{"compound": "interstitial oxygen near the interface between amorphous HfO2 and the underlying amorphous InGaZn4O7", "system": "0.5 Å into the amorphous InGaZn4O7 from interface 1, bonded to 1 Ga + 1 In + 2 Zn at charge 0, bonded to 1 Ga + 1 In + 2 Zn at charge -2", "method": "TASK", "remark": "one site in one model; the glass itself may hold the carrier; includes a wider rearrangement of the stack; the defect moves or rebonds away from this site; the same calculation in HSE06 missed its lab check", "(0/-2) charge transition level above the a-InGaZn4O7 VBM [eV]": 0.86}
{"compound": "interstitial carbon near the interface between amorphous Al2O3 and the underlying amorphous InGaZn4O7", "system": "5.7 Å into the amorphous InGaZn4O7 from interface 2, bonded to 3 O at charge +4, bonded to 1 In + 2 O at charge +2", "method": "r2SCAN", "remark": "one site in one model; one charge is only metastable; includes a wider rearrangement of the stack; not converged with the cell's size; an unsure charge correction; its depth differs with its charge; the same calculation in HSE06 missed its lab check", "(+4/+3) charge transition level above the a-InGaZn4O7 VBM [eV]": 3.32}